Simulation summary

According to GGA-PBEsol, a wurtzite AlAs(11-20) slab (P63mc, No. 186) (4.0 Å film) has a theoretical band gap of 2.0 eV. Experimentally, bulk AlAs (phase not stated) has a band gap of 2.2 eV (at 0 or 4 K).
According to GGA-PBEsol, an InBAs2(11-20) slab (P3m1, No. 156) (7.5 Å film) has a theoretical band gap of 0.4 eV.